First-principles data

Calculations on Mn on Hf's site in monoclinic HfO2 [P21/c] (charge -2, spin 5/2, about C1 symmetry, nucleus: O with 3 Hf at 2.08 to 2.20 Å and 1 Mn at 2.34 Å, 2.34 Å from the atom with the most spin) with r²SCAN on HSE06 geometries yield a ¹⁷O NQCC of 0.48 MHz and a spin-up minus spin-down electron count in the atom's Voronoi cell of 0.040 electrons.